| compound | space group | case | method | remark | result |
|---|---|---|---|---|---|
| tetragonal Pd₂₉Se₄ (palladium selenide) | P-42m | - | DFT (r2SCAN) | - | weighted surface energy of the Wulff shape 0.79 J/m²; largest {hkl} Wulff area fraction 53 %; equilibrium morphology flatness 2.96; Wulff shape elongation 1; ECS sphericity 0.77; formation energy ΔEf for a 5 nm crystallite 0.052 eV atom⁻¹ |
| tetragonal Na₂ScHf₂As₃S₂ | I4/mmm | face: (0 0 1) | DFT (r2SCAN) | - | weighted surface energy of the Wulff shape 0.36 J/m²; largest {hkl} Wulff area fraction 54 %; equilibrium morphology flatness 2.57; Wulff shape elongation 1; ECS sphericity 0.75; formation energy ΔEf for a 5 nm crystallite -1.275 eV atom⁻¹ |
| V12O19 | P-1 | - | DFT (r2SCAN) | - | weighted surface energy of the Wulff shape 1.01 J/m²; largest {hkl} Wulff area fraction 40 %; equilibrium morphology flatness 1.63; Wulff shape elongation 1.06; ECS sphericity 0.86; formation energy ΔEf for a 5 nm crystallite -2.502 eV atom⁻¹ |
| K5As4 | C2/m | - | DFT-PBEsol | - | weighted surface energy of the Wulff shape 0.27 J/m²; largest {hkl} Wulff area fraction 27 %; equilibrium morphology flatness 1.55; Wulff shape elongation 1.23; ECS sphericity 0.86; formation energy ΔEf for a 5 nm crystallite -0.353 eV atom⁻¹ |
| triclinic Zr₅Sn₄O₁₅ (zirconium tin oxide) | P-1 | - | DFT (r2SCAN) | - | weighted surface energy of the Wulff shape 0.67 J/m²; largest {hkl} Wulff area fraction 50 %; equilibrium morphology flatness 2.27; Wulff shape elongation 1.11; ECS sphericity 0.77; formation energy ΔEf for a 5 nm crystallite -2.778 eV atom⁻¹ |
| orthorhombic BaCl₂ | Pnma | - | r²SCAN+rVV10 | - | weighted surface energy of the Wulff shape 0.43 J/m²; largest {hkl} Wulff area fraction 22 %; equilibrium morphology flatness 1.08; Wulff shape elongation 1.03; ECS sphericity 0.96; formation energy ΔEf for a 5 nm crystallite -2.932 eV atom⁻¹ |
| cubic La-Ir-Cd-Sn compound La₄IrCd₆Sn₆ | Im-3m | face: (1 0 0) | DFT (r2SCAN) | - | weighted surface energy of the Wulff shape 0.84 J/m²; largest {hkl} Wulff area fraction 40 %; equilibrium morphology flatness 1; Wulff shape elongation 1; ECS sphericity 0.96; formation energy ΔEf for a 5 nm crystallite -0.374 eV atom⁻¹ |
| tetragonal Mg-In compound MgIn₉ | P4/mmm | - | r²SCAN+rVV10 | - | weighted surface energy of the Wulff shape 0.53 J/m²; equilibrium morphology flatness 1.21; Wulff shape elongation 1; formation energy ΔEf for a 5 nm crystallite 0.082 eV atom⁻¹ |
| NbS | I41md | - | r²SCAN+rVV10 | - | weighted surface energy of the Wulff shape 1.37 J/m²; largest {hkl} Wulff area fraction 41 %; equilibrium morphology flatness 1.16; Wulff shape elongation 1; ECS sphericity 0.95; formation energy ΔEf for a 5 nm crystallite -0.959 eV atom⁻¹ |
| tetragonal HfSiAs | P4/nmm | - | DFT (r2SCAN) | - | weighted surface energy of the Wulff shape 1.19 J/m²; largest {hkl} Wulff area fraction 35 %; equilibrium morphology flatness 1.59; Wulff shape elongation 1; ECS sphericity 0.90; formation energy ΔEf for a 5 nm crystallite -0.570 eV atom⁻¹ |
| trigonal RbZr₂N₃ (rubidium zirconium nitride) | P-3m1 | - | DFT (r2SCAN) | - | weighted surface energy of the Wulff shape 0.83 J/m²; largest {hkl} Wulff area fraction 62 %; equilibrium morphology flatness 1.71; Wulff shape elongation 1; ECS sphericity 0.81; formation energy ΔEf for a 5 nm crystallite -1.385 eV atom⁻¹ |
| rhombohedral Si₂O₃ | R-3c | - | DFT (r2SCAN) | with most of the surface rearranged | weighted surface energy of the Wulff shape 1.38 J/m²; largest {hkl} Wulff area fraction 36 %; equilibrium morphology flatness 1; Wulff shape elongation 1; ECS sphericity 0.97; formation energy ΔEf for a 5 nm crystallite -2.423 eV atom⁻¹ |
| triclinic Li₃V(SO₄)₃ | P-1 | - | DFT (r2SCAN) | with most of the surface rearranged | weighted surface energy of the Wulff shape 0.37 J/m²; largest {hkl} Wulff area fraction 35 %; equilibrium morphology flatness 1.31 |
| tetragonal K₂Li₄SrGe₂₄P₂₄ | P4/m | - | r²SCAN+rVV10 | with most of the surface rearranged | weighted surface energy of the Wulff shape 0.47 J/m²; largest {hkl} Wulff area fraction 55 %; equilibrium morphology flatness 1; Wulff shape elongation 2.71; ECS sphericity 0.82; formation energy ΔEf for a 5 nm crystallite -0.104 eV atom⁻¹ |
| rhombohedral Tl₂Zr₈Te₉ (thallium zirconium telluride) | R3m | - | r²SCAN+rVV10 | - | weighted surface energy of the Wulff shape 0.55 J/m²; largest {hkl} Wulff area fraction 66 %; equilibrium morphology flatness 3.62; Wulff shape elongation 1; formation energy ΔEf for a 5 nm crystallite -0.787 eV atom⁻¹ |
| Si4O7Te | P-3m1 | - | DFT (r2SCAN) | with most of the surface rearranged | weighted surface energy of the Wulff shape 0.48 J/m²; largest {hkl} Wulff area fraction 70 %; equilibrium morphology flatness 1; Wulff shape elongation 1.72; ECS sphericity 0.87; formation energy ΔEf for a 5 nm crystallite -2.470 eV atom⁻¹ |